When the point defect B_i in NbSi2 [P6_222] (p(B2H6) = p(H2) = 1 bar, assuming no compound formation) is calculated with RPBE on rescaled r2SCAN geometries (remark: not checked against measurements; beyond the dilute limit, so only a formal value), the log10 of the boron solubility (atoms per host atom) at 800 °C is 0.3.
We ran r²SCAN on the point defect Rh_i in alpha-Al2O3 [R-3c] (charge-state-specific ground-state geometry) (remark: not checked against measurements) and found that its lowest principal value of the elastic dipole tensor for q = +3, EF = E_VBM (positive = expansive) is 14.0 eV, its elastic dipole P_mid (intermediate eigenvalue, positive for outward expansion of the crystal), charge +3, EF = VBM is 14.0 eV and its largest elastic dipole eigenvalue at charge +3, Fermi energy at the valence-band maximum (positive if the lattice expands) is 58.7 eV.
We ran LAK on r2SCAN geometries on an O atom (bonded to 1 In, 2 Ga and 1 Zn; 3.85 Å from the defect) at interstitial H (charge +1; as a hydroxyl; nearest metals Ga at 2.4 Å, Ga at 2.6 Å, In at 2.7 Å, Ga at 2.8 Å and Ga at 3.0 Å) in amorphous mixed oxide of indium, gallium and zinc in the atomic proportions 2:3:1 (remark: such values missed their lab check; a learned potential made the glass; the sign means little, as η is near 1) and found that its oxygen-17 quadrupolar coupling C_Q is -2.14 MHz.
We ran r²SCAN on ZrO2 [P4_2/nmc] (tetragonal phase, tensile loading in the [100] direction, all other stress components relaxed) (remark: not checked against measurements; approximate; only a few wavevectors were tested) and found that its soft-phonon-limited theoretical strength (true stress) is 4.73 GPa and its relative elongation ΔL/L0 at the first loss of stability is 2.1 %.
When the point defect Pd_C in C [Fd-3m] (charge-state-specific ground-state geometry) is calculated with DD-r2SCAN (remark: the spin is unsure), the relaxation volume of the defect with charge 0 is 12.7 Å3, the dE_f/dε for biaxial strain in the (001) plane, tension positive, q = 0 is -666 meV/%, the rate of change of the formation energy with uniaxial-stress tensile strain along [110], q = 0, lowest value over orientations is -381 meV/% and the highest slope of formation energy vs. tensile strain among defect orientations, uniaxial stress along [110], charge 0 is -278 meV/%.
When bond cleavage in adsorbed SiBr2I yielding SiBrI* + Br* on the Mo/Si termination of tetragonal MoSi2(110) is calculated with harmonic transition-state theory on rev-vdW-DF2 (remark: this method missed its lab check on barriers), the decadic logarithm of the forward rate coefficient in s⁻¹ at 200 °C is 11.7, the decadic logarithm of the forward rate coefficient in s⁻¹ at 300 °C is 11.9, the decadic logarithm of the forward rate coefficient in s⁻¹ at 400 °C is 11.9 and the log10 kb (s⁻¹ per site, unit coverages) at 300 °C is 9.1.
When the point defect Zr_Mg in periclase (MgO) (1 × 10²⁰ cm⁻³ defects in the +1 charge state, 1 unpaired electron each, excluding scattering by free carriers) is calculated with HSE06 (partly with r2SCAN force constants) + T-matrix and Boltzmann transport (remark: the same calculation in r2SCAN missed its lab check on dopants that give free carriers; leaves out scattering by the defect's spin or reorientation), the average phonon-defect relaxation rate 1/τ at 2 THz, mass mismatch only is 0.98 ns⁻¹, the average phonon-defect relaxation rate 1/τ at 3 THz, mass mismatch only is 9.1 ns⁻¹, the average phonon-defect relaxation rate 1/τ at 4 THz, mass mismatch only is 93 ns⁻¹, the average phonon-defect relaxation rate 1/τ at 6 THz, mass mismatch only is 110 ns⁻¹, the average phonon-defect relaxation rate 1/τ at 8 THz, mass mismatch only is 31 ns⁻¹ and the average phonon-defect relaxation rate 1/τ at 12 THz, mass mismatch only is 20 ns⁻¹.
We ran HISS + transition-state theory with r2SCAN prefactors on O interstitial in amorphous In-Ga-Zn-O (In:Ga:Zn = 4:2:3) (avg. over sites) (remark: a learned potential made the glass; not checked against measurements; it may sooner change its charge at some sites; a lower hop is often missed) and found that its log10 of the lowest-barrier hop rate per second, charge -2, spare oxide ion moving on, at 100 °C is 3.5, its log10 of the lowest-barrier hop rate per second, charge -2, spare oxide ion moving on, at 250 °C is 6.2 and its log10 of the lowest-barrier hop rate per second, charge -2, spare oxide ion moving on, at 400 °C is 7.7.
When the reaction Y* + 3 F* + CO(g) → Y vacancy + YF3(CO)(g) at a top Y atom (originally bonded to 3 O and 3 F) on fluorinated (111) facet of bixbyite Y2O3 carrying 3.1 F per square nanometre (1.94 nm² surface cell) is calculated with HSE06-D3(BJ)//r2SCAN+rVV10 (remark: not checked against measurements), the overall reaction energy, normalised to the number of atoms removed is 8.03 eV.
We ran GGA-PBEsol on the band of the rock of CH3 bonded to N (mixed with the antisymmetric deformation of CH3 bonded to N; the highest in wavenumber of 3 such; one mode per cell) at the reacting site after the step N-H* + Mo(NtBu)2(NMe2)2 → N-Mo(NtBu)2(NMe2)* + HNMe2 on β-Si3N4(0001) surface terminated with 6.0 NH2 and 6.0 NH per nm² (cell area 1.5 nm²) (remark: not checked against measurements; the product may have lower forms) and found that its surface-normal component of the infrared intensity per cell is 0.6 km/mol.
When interstitial H at the Σ3 (111)[1-10] symmetric tilt grain boundary in diamond-cubic Si (charge -1, GB area of 1.16 nm² per solute atom) is calculated with GGA-PBEsol (remark: not checked against measurements; no finite-size charge correction), the minimum segregation energy over all sites, relative to an interstitial site in bulk Si (negative if bound) is -0.15 eV.
We ran rev-vdW-DF2 on an ordered monolayer of the phosphonic acid C7H9O3P (R-PO(OH)2 → RPO3H* + H*, R = benzyl, H* on a surface anion) on clean (10-10) facet of AlN (grafting density 3.24 molecules/nm², 1 per simulation cell) (remark: this kind of calculation missed its lab check; such changes were mostly too negative; protons moved, so the layer isn't quite the equation's product) and found that its vacuum level shift ΔE_vac on coating, excluding band bending is 0.93 eV.